crystal  space group  system  theory  remark  ⁶⁹Ga isotropic hyperfine coupling [MHz]  b(⁶⁹Ga) (axial hf term, A∥ = a + 2b) [MHz]
gallium mononitride (GaN)  -  iridium atom occupying a gallium lattice site, charge -1, spin 3/2, about C3v symmetry, nucleus: Ga with 4 N at 1.95 Å, 5.25 Å from the atom with the most spin  HSE06  the isotropic part lacks core polarization  6.60  0.45
β-Ga2O3  C2/m  Al on Ga's site next to Fe on Ga's site, charge 0, spin 5/2, on the Ga site with 6 O at a mean 2.00 Å and the Ga site with 6 O at a mean 2.00 Å, about C1 symmetry, nucleus: Ga with 4 O at 1.83 to 1.86 Å, 3.3 Å from the atom with the most spin  DD-PBE0 on HSE06 geometries  the isotropic part lacks core polarization  4.85  0.73